Calculated properties

Within PBEsol, cleavage along a (0001) plane doped with Re at Co sites in hexagonal cobalt (Co) [No. 194] (4.78 Re atoms/nm² (1 per 4 primitive surface cells), charge-neutral supercell, cleaved between atomic layers 1.98 Å apart) is found to have an unrelaxed E_sep (opening δ = 2.2 Å) of 5.037 J/m2 and an unrelaxed cleavage energy at full separation of 5.396 J/m2.
Cleavage along a (111) plane doped with Mg at Al sites in cubic aluminum (Al) [No. 225] (3.63 Mg atoms/nm² (1 per 4 primitive surface cells), charge-neutral supercell, cleaved between atomic layers 2.30 Å apart) was studied in r²SCAN, where its unrelaxed E_sep (opening δ = 2.2 Å) equals 1.562 J/m2 and its unrelaxed cleavage energy at full separation equals 1.755 J/m2.
Cleavage along a (111) plane decorated with H interstitials in cubic copper (Cu) [No. 225] (18.09 H atoms/nm² (1 per primitive in-plane cell), charge-neutral supercell, cleaved between atomic layers 2.06 Å apart) was studied in r²SCAN, where its unrelaxed E_sep (opening δ = 2.2 Å) equals 1.943 J/m2 and its unrelaxed cleavage energy at full separation equals 2.108 J/m2.
Within r²SCAN, cleavage through a sheet of Al on Si sites in the (111) plane of Si [Fd-3m] (1.95 Al per nm² or 1 per 4 primitive cells of the plane, neutral cell, cut between atomic planes 2.36 Å apart) is found to have an unrelaxed E_sep (opening δ = 0.25 Å) of 0.236 J/m2, an unrelaxed E_sep (opening δ = 0.45 Å) of 0.609 J/m2, an unrelaxed E_sep (opening δ = 0.6 Å) of 0.921 J/m2, an unrelaxed E_sep (opening δ = 0.65 Å) of 1.026 J/m2, an unrelaxed E_sep (opening δ = 0.9 Å) of 1.535 J/m2 and an unrelaxed E_sep (opening δ = 1.4 Å) of 2.374 J/m2.